| Formula | Theory | Remark | κAF at 300 K [W/mK] | Thermal diffusivity α at 300 K [mm²/s] |
|---|---|---|---|---|
| a-Hf0.5La0.34Al0.16O1.251N0.333 | r2SCAN+rVV10 | a learned potential made the glass; this method failed its lab check; its conductivities tend to be low | 0.744 | 0.329 |